Calculated properties

formula & space group & system & method & remark & result \\
\hline
ditungsten nitride & I41/amd & unsupported (100) film with a thickness of 0.64 nm, made, 3-layer slab & DFT (r2SCAN) & not checked against measurements & excess energy with respect to bulk at 0 K 0.503 eV/atom; surface excess energy based on nominal area at 0 K 2.15 J/m² \\
interfacial Mg in a coherent heterostructure of Cu(111) and two h-BN layers & - & 0.66 nm² of interface per solute atom, surface cell ratio 1:1, relative rotation 0°, residual BN strain 0.7% / 0.7% & rev-vdW-DF2 & the same calculation in r2SCAN missed its lab check; an idealized interface, with no sites tried inside the BN; includes a transfer of charge that parted faces wouldn't have & change in Griffith work of interfacial separation per solute atom (Rice-Wang, negative if embrittling), solute on the BN fracture surface 1.80 eV \\
Al4Sb3As & P-43m & Si on the Al site (SiAl), ordered alloy & hybrid DFT (HSE06) & this method missed its lab check & highest stable charge state 1 e; minimum stable charge q_min 0.00 e \\
wurtzite ZnS doped with 25% Mg on the cation sites & - & stress-free, Zn36Mg12S48 SQS supercell, one configuration & DFT-PBEsol & not checked against measurements & unit-cell edge length a 3.840 Å; lattice constant c 6.271 Å \\